Simulation summary

* Ti2Ru3IrAl2 (space group P4/mmm), neutral Ti vacancy, 32-atom cell: MS1 D(E) averaged from about 0.4 eV below to about 0.4 eV above E$_{F}$ 0.506 states/eV per atom
* InMg$_{2}$Ba$_{6}$(100) slab (space group #69), d$_{slab}$ = 12.1 Å: HSEsol (remark: doubtful: it includes the strain energy of another functional's geometry) surface energy 0.40 J m-2
* VCsS$_{2}$O$_{8}$ (space group #147), point defect H$_{\mathrm{i}}^{0}$, simulation box of 36 atoms: r2SCAN+D3(BJ) net spin magnetic moment per cell 7 μ_B, highest spin magnetic moment among all atomic sites 1.949 μ_B
* Cu$_{4}$ZrMg$_{3}$ (space group #166): MACE-MPA-0 (machine-learned potential) (remark: without LO-TO splitting) ω$_{max}$(Γ) 254 cm^-1
* Sc3Cu2Ga9 (space group C2/m), Hf substituting for Sc (next to 2 Cu and 10 Ga), 1 in 6: PBEsol energy of substitution 0.73 eV
* RbBaBr3 (space group Pmmn), (100) surface, 4.9 Å film: PBEsol+D3(BJ) electron affinity 1.37 eV
* Al$_{5}$Co$_{4}$Nb (space group #123), point defect Co$_{\mathrm{Al}}^{0}$ (site 1 of 3), simulation box of 40 atoms: AM05 D(E) averaged from about 0.4 eV below to about 0.4 eV above E$_{F}$ 0.623 states/eV per atom, spin polarisation in the vicinity of the Fermi level -11.64 %, net spin magnetic moment per cell 3.406 μ_B, highest spin magnetic moment among all atomic sites 1.624 μ_B
* ScYCS (space group #160), point defect Si$_{\mathrm{C}}$, 1/13 substitution: PBEsol energy of substitution 0.90 eV